1. K2 Nb1 O6 Ta1 (space group Pm), Vac(O)^0 (site 1 of 5), 30-site supercell: HSEsol (remark: doubtful: the moment doesn't fit the electron count, so bands are partly filled on this k-mesh) calculated largest spacing between adjacent energy levels near the Fermi level 2.530 eV, calculated gap between the highest occupied and lowest unoccupied levels 0.000 eV, net spin magnetic moment per cell 1.25 μ_B, largest on-site spin moment 0.071 μ_B [lab value: undoped KTa0.5Nb0.5O3 (alloy): band gap = 3.6 eV]
2. double perovskite Ba2MgWO6 (space group Fm-3m), neutral Ba vacancy, 30-atom cell: BLYP calculated largest spacing between adjacent energy levels near the Fermi level 2.696 eV, calculated gap between the highest occupied and lowest unoccupied levels 0.000 eV
3. Ga5 In1 N6 (space group P3m1), Vac(N)^0 (site 2 of 6), 48-site supercell: r2SCAN+D4 calculated largest spacing between adjacent energy levels near the Fermi level 1.869 eV, calculated gap between the highest occupied and lowest unoccupied levels 0.000 eV
4. Ga4Se3S (space group P3m1), Al substituting for Ga (site 1 of 4), 1 in 16: HSE06@PBE calculated largest spacing between adjacent energy levels near the Fermi level 1.750 eV, calculated gap between the highest occupied and lowest unoccupied levels 1.750 eV